Simulation summary

Crystal	System	Method	Remark	Result
gas-phase oxidative addition MoCp(CO)(NO) + H2O → MoHCp(OH)(CO)(NO)	-	transition-state theory with Eckart tunneling on PW6B95-D3(BJ)//ωB97X-D3(BJ) (ωB97X-V for some structures)	the same calculation in ωB97M-V missed its lab check on rates; may be far slower at low pressure	decadic logarithm of the reaction rate constant in cm³ per molecule per second at 100 °C in the high-pressure limit -15.1; decadic logarithm of the reaction rate constant in cm³ per molecule per second at 200 °C in the high-pressure limit -14.8; decadic logarithm of the reaction rate constant in cm³ per molecule per second at 300 °C in the high-pressure limit -14.6; decadic logarithm of the reaction rate constant in cm³ per molecule per second at 400 °C in the high-pressure limit -14.4
gaseous CrO2Cl2⁻	doublet, anion of: dichlorodioxochromium	ωB97X-D3(BJ)	-	centre-to-ligand Cr–O distance 1.568 Å; centre-to-ligand Cr–Cl distance 2.226 Å; bond angle ∠(Cl–Cr–Cl) 102 °; Cl–Cr–O angle 109 °; bond angle ∠(O–Cr–O) 117 °